Calculated properties

niobium titanium oxide Nb₃TiO₈ (Pmmm, orthorhombic); MACE-MPA-0 (machine-learned potential); cell volume per atom 12 Å³ per atom
lithium lanthanum yttrium sulfide Li₂LaYS₄ (I4̄m2, tetragonal); SCAN; cell volume per atom 22 Å³ per atom
nickel thallium sulfide NiTlS (C2/m, monoclinic); PET-OMat-S (machine-learned potential); cell volume per atom 22 Å³ per atom
CoPt₂Ni₉ intermetallic (P3̄m1, trigonal), biaxially strained by -0.5% in the (0001) plane; EAM (force field); cell volume per atom 11 Å³ per atom